Calculated properties

Q: What does LDA on r2SCAN+rVV10 geometries give for a vacuum-separated Hf₀.₅Zr₀.₅O₂ (011) slab containing 8 cation planes and constructed from the non-centrosymmetric orthorhombic structure (space group Pca2_1) ([001] polar axis, alternating Hf/Zr cation planes, OH⁻ adsorption on the positive face and H⁺ adsorption on the negative face, 1 of each per 75 Å² (1×2) cell) (remark: not checked against measurements; sensitive to the arrangement of H)?
A: The vacuum level offset ΔE_vac (positive polar face minus negative polar face) is -0.13 eV.

Q: What does PBEsol on r2SCAN+rVV10 geometries give for a vacuum-separated HfO₂ (101) slab containing 8 cation planes and constructed from the non-centrosymmetric orthorhombic structure (space group Pca2_1) (biaxially strained by +1.5%, bare surfaces, polar axis [001]) (remark: not checked against measurements; it may have no barrier to the lower form; only metastable)?
A: The vacuum level offset ΔE_vac (positive polar face minus negative polar face) is -1.48 eV.

Q: What does HSE06 on r2SCAN+rVV10 geometries give for a vacuum-separated ZrO₂ (001) slab containing 6 cation planes and constructed from the non-centrosymmetric orthorhombic structure (space group Pca2_1) (polar direction [001], HCl taken up on top and bottom (1 each per 27 Å² cell), faces identified by the polarization of the freshly cut slab) (remark: not checked against measurements; the film left that phase as it relaxed, and what it became depends on the search; sensitive to the arrangement of H)?
A: The vacuum level offset ΔE_vac (positive polar face minus negative polar face) is 0.87 eV.